Simulation summary

With rev-vdW-DF2//r2SCAN+rVV10, we obtain for the reaction SiH2Cl2(g) → SiHCl2* + H* (dissociative adsorption) at the two atoms of one dimer (bare Si and bare Si) on clean silicon (001) 2×1 surface under an equibiaxial in-plane strain of +1.5% (surface cell area 2.44 nm²) (remark: not checked against measurements) an adsorption energy before reaction (negative if bound) of -0.37 eV and a reaction energy (from the separated reactants to the product) of -2.21 eV. Calculations on the etch step (*O)2SiF2 + CF4(g) → (*O)SiF3 + *OCF3 (CF4 breaking the Si-O back bond) on F-terminated α-quartz SiO2(0001) (9.7 F/nm²) (1.44 nm² supercell) with HSE06-D3(BJ)//r2SCAN+rVV10 with a CCSD(T) cluster correction (remark: not checked against measurements) yield an adsorption energy before reaction (negative if bound) of -0.13 eV and a reaction energy (from the separated reactants to the product) of 1.65 eV. Calculations on the reaction GeH4(g) → GeH3* + H* (dissociative adsorption) at the two atoms of one dimer (bare Si and bare Si) on clean Ge(001)-(2×1) with its surface layer replaced by Si (surface cell area 2.56 nm²) with rev-vdW-DF2//r2SCAN+rVV10 (remark: not checked against measurements) yield an adsorption energy before reaction (negative if bound) of -0.38 eV and a reaction energy (from the separated reactants to the product) of -2.10 eV.